crystal, symmetry, system, theory, result
hexagonal GaInO3, #194, "(10-10) surface, 5.8-Å-thick slab", DFT (PBEsol), average nearest-neighbor distance ⟨d_NN⟩ 1.957 Å; height difference between the highest and lowest nuclei in the film 4.778 Å; shortest interatomic distance 1.819 Å
Pt3Se4Te2, #156, "2D slab, 1-layer-thick film", PBE+D3(BJ), average nearest-neighbor distance ⟨d_NN⟩ 2.578 Å; separation of the outermost nuclei along the surface normal 12.58 Å; unit cell dimension a 3.850 Å